compound & symmetry & system & functional & remark & result \\
\hline
rhombohedral In2Ga2SbAs3 & R3m, #160 & neutral Ga_{As} center (next to 3 Ga and 1 In), 32-atom simulation cell, with respect to the elemental phases & r2SCAN+SOC & doubtful: it includes the strain energy of another functional's geometry & formation enthalpy 1.52 eV \\
AgAl & R-3m & (11-20) surface, 8.8 Å film & DFT-PBE & - & work function 4.39 eV \\
(0001) alpha-quartz germanium oxide surface & P3121, #152 & t_film = 5.8 Å & DFT-r2SCAN & - & E_vac − E_CBM 6.07 eV \\
trigonal Hf2TiCN2 & P-3m1, #164 & neutral V_{N} center, 24-atom simulation cell & DFT (LDA) & - & density of states within about 0.4 eV of the Fermi energy 0.334 states/eV per atom \\
3R-NbSe2 & R3m & sheet, 2 layers & PBE+D3(BJ) & - & energy of cleavage 0.62 J/m² \\
tetragonal hafnium(IV) carbide (HfC) & I4/mmm, #139 & +0.5% biaxial strain in the (001) plane & DFT-PBEsol & - & lattice parameter along the a axis 3.272 Å; lattice parameter c 4.612 Å \\
hexagonal TaNbN2 & P-6m2, #187 & - & DFT-r2SCAN & - & lattice parameter along the a axis 2.960 Å; lattice parameter c 5.601 Å \\
FePt2Ni4 & R-3m & - & DFT-PBE & - & formation energy from the elements -0.01 eV per atom \\